Simulation summary

Calculations on a defect pair of a Zn vacancy defect and Zn-site Na in zinc blende ZnS (charge -1, atom: Zn with 4 S at 2.30 to 2.41 Å and 1 Na at 2.97 Å, 3.0 Å from the defect) with HSE06 ΔSCF on r2SCAN geometries (remark: such values missed their lab check, which had only other elements) yield a binding-energy shift of the Zn 2p photoemission peak from its position in the defect-free material of -0.70 eV.
With r2SCAN, we obtain for Ir-site Si in AlIr (Pm-3m) (remark: not checked against measurements; the ideal crystal is unstable in this method) a solution energy of Si relative to bulk Si and bulk Ir of 3.52 eV.
With r2SCAN, we obtain for lateral F diffusion within the coincidence-lattice interface of Rh(111) on Ti-terminated TiN(111) (surface cell ratio 16:13, misorientation 13.9°, ε1 = -0.4% and ε2 = -0.4% in TiN) (remark: this method missed its lab check; an idealized interface) an E_seg relative to the most stable bulk Rh site (negative = bound) of -2.27 eV.
Calculations on a surface Pt atom (bonded to 9 Pt, and to F of the adsorbate; 0.1 Å above the adsorbate-free surface's top heavy atom; one of 2 alike) beside reacted NF3 (split into FN (on Pt) and 2 × F (on Pt)) on bare Pt(111) (coverage 0.94 per nm²) with r2SCAN+rVV10 (remark: other products may be lower) yield a smallest bonded Pt–Pt distance of 2.73 Å, a max. Pt-Pt bond distance of 2.85 Å and a platinum–fluorine bond distance to the adsorbate of 1.95 Å.
With ωB97M-V/SMD//B3LYP-D4, we obtain for the second transition state for breaking the Si-N bond between Si(NHSiH3)F2 and NHSiH3 by the HF2⁻ anion with the NH4⁺ cation in water, in a cluster model of silicon nitride (3 further explicit waters, etchant at 1 mol/L, its parts already together, associative path; at this point: 2 H transfers) a Si-N WBO (bond to leaving group) of 0.79, an IAO-derived charge of the silicon center of 1.92 e and an IAO charge q(N) of the leaving atom of -1.19 e.
With optB88-vdW//rev-vdW-DF2, we obtain for CH3CHCCHCCHCH(ads) → CH3CCCHCCHCH(ads) + H(ads) on CoSi2(110) with mixed Co/Si termination (remark: not checked against measurements) a reaction energy for separately adsorbed reactants and products of 0.84 eV.
With PBEsol ΔSCF on r2SCAN geometries, we obtain for Ru on Ga's site in CuAu-I ordered InGaAs2 (P-4m2) (In and Ga in alternate (001) planes (the real alloy is mostly random), charge +1, atom: Ga with 4 As at 2.47 to 2.53 Å, 4.1 Å from the defect) (remark: such values missed their lab check, which had only other elements; one k-point can split like atoms by about 0.3 eV) a binding-energy shift of the Ga 2p photoemission peak from its position in the defect-free material of 0.09 eV.
Calculations on gaseous CoOCl2 (name: dichlorooxocobalt) with G0W0@ωB97X-D3(BJ)//ωB97X-D3(BJ) (remark: not checked against measurements) yield a vertical ionization energy from occupied level 19 (counted from the HOMO, degenerate levels as one) of 16.5 eV, a vertical ionization energy from occupied level 20 (counted from the HOMO, degenerate levels as one) of 17.0 eV, a vertical ionization energy from occupied level 21 (counted from the HOMO, degenerate levels as one) of 25.3 eV, a vertical ionization energy from occupied level 22 (counted from the HOMO, degenerate levels as one) of 29.3 eV and a vertical ionization energy from occupied level 23 (counted from the HOMO, degenerate levels as one) of 31.1 eV.
Calculations on the reaction O-SiH(NMe2)2* + H2O → O-SiH(NMe2)(OH)* + HNMe2 (co-reactant's ligand exchange; following O-H* + SiH(NMe2)3 → O-SiH(NMe2)2* + HNMe2; the grafted Si is bonded to one O of the surface) on (0001) surface of α-Al2O3, hydroxylated with 15.3 bridging OH per nm² (1.37 nm² supercell) with r2SCAN+rVV10 (remark: not checked against measurements) yield a reactant E_ad (negative for exothermic adsorption) of -0.70 eV, a reaction energy after byproduct desorption, relative to the separated reactants of -0.71 eV, a reaction energy ΔE_r before product desorption, referenced to the separated reactants of -1.37 eV and a gaseous product desorption energy of 0.66 eV.
With r2SCAN+rVV10, we obtain for the Al(111)/w-Al0.67Sc0.33N(0001)/Al(111) capacitor in short circuit (8 cation planes thick, ordered alloy with zigzag chains of the rarer cation, fcc Al strained to fit the film, abrupt single-domain model, polarized from bottom to top, with one N moved from the film's outermost layer into the electrode at the top interface, one per 55 Å², neutral cell) (remark: not checked against measurements; an electrode reconstructed) a net energy of relocating that N atom into the electrode of 2.66 eV, an electron donation from the defect to the bottom electrode (BE) atoms by Bader partitioning of -0.24, an excess Bader electron count due to the defect, summed over the top electrode's own atoms of -2.20, a Bader charge of the displaced N of -2.46 e and a depth of the moved N beyond the electrode's first metal plane of 3.04 Å.
With r2SCAN+rVV10, we obtain for a Zn atom (in C2H5Zn; bonded to C, and to 3 O of the surface) of the adsorbed product of the step O-H* + ZnEt2 → O-ZnEt* + C2H6 on hydroxylated hexagonal La2O3(0001) surface at a coverage of 10.0 OH nm⁻² (adsorption density 0.83 nm⁻²) (remark: one of several forms of this termination; the surface is metastable, as it has a lower form; the product may have lower forms) a Zn–C bond length of 1.97 Å, a min. Zn-O bond length (to surface) of 1.99 Å, a longest Zn–O bond length to the surface of 2.10 Å and a height above the topmost non-hydrogen atom of the adsorbate-free surface of 1.1 Å.
With G0W0@r2SCAN + r2SCAN relaxation energies, we obtain for W on Si's site in ZrSiO4 (I41/amd) (remark: spin-orbit coupling matters here, and is left out; less sure for a partly filled d or f shell; the host's gap may be too narrow; not converged with the cell's size; not checked against measurements) a (2+/+) defect level above the top of the valence band of 3.74 eV.
With r2SCAN-D4//ωB97X-D3(BJ), we obtain for the gas-phase ion-pair formation e⁻ + LaCp2(SH) → LaCp(SH)⁺ + Cp⁻ + e⁻ (remark: not checked against measurements) a thermodynamic threshold energy at 0 K of 7.55 eV.
With r2SCAN, we obtain for the •Si≡O3 defect near the interface of SiO2 on Si-strained Si0.5Ge0.5(001) (3.6 Å into the amorphous SiO2 from interface 2, total charge 0, reaction: Si-H + H2O → Si-OH + H2) (remark: one path at one site in one model; an end point may not be fully relaxed; not checked against measurements) a reactant-state energy measured from the neutral passivated site and a gas-phase H2O molecule at infinite separation of -0.29 eV and an energy of the activated complex (ref. charge-neutral passivated site alone and free H2O) of 1.22 eV.
Calculations on the aqueous In–P oxidation reaction between H2O2 and the In(OH)2(H2O)–PH2 molecular cluster model of InP (with 4 extra water molecules treated explicitly, 1 mol L⁻¹ etchant, oxidation via a multistep mechanism) with B3LYP-D4/C-PCM (remark: this method missed its lab check; B3LYP-D4 and ωB97M-V disagree, so the saddle may be misplaced; the metal has fewer neighbors than in many solids, so may react far more easily than its film; the metal may hold too few waters; ωB97M-V's barriers on metals are below measured ones) yield a Gibbs free energy at 25 °C of the upper point relative to the lower point (points taken from the ωB97M-V barrier) of 86.5 kJ mol⁻¹.
Calculations on Bi_5/β-Si3N4(10-10), NH2 density 4.5 nm⁻², NH density 4.5 nm⁻² (putative global minimum, unreacted with the surface) with r2SCAN+rVV10 (remark: this method missed its lab check) yield an E_b/n relative to isolated adatoms (positive = attractive) of 1.69 eV, a dissociation energy for loss of one atom as an isolated adatom of 1.11 eV, a mean adsorption energy per atom relative to free atoms (positive = exothermic) of 2.02 eV and an energy required to break up into separate 3- and 2-atom clusters on the surface of 1.53 eV.